Simulation summary

Q: What does r2SCAN meta-GGA give for PtAu5Sn6Sb6 (R3) (close pair)?
A: The lattice constant a is 13.67 Å, the lattice constant c is 16.77 Å and the shortest distance between the two Pt atoms is 2.836 Å.

Task: estimate the r2SCAN meta-GGA result for ZnGa2Se4 (zinc gallium selenide) (#227).
Answer: calculated band gap 0.90 eV
Measurements on ZnGa2Se4 (phase not stated) find a band gap of 2.2 eV (298 K, approximate).

Q: What does HSE06+D3(BJ) give for PtSSe (#8)?
A: The formation energy is -0.49 eV per atom.

Task: estimate the optPBE-vdW result for Co substituting for Ti in TiO2-II (Pbcn) (12.5% Co).
Answer: net spin moment of the cell 0.998 μB and largest spin moment on one atom 0.612 μB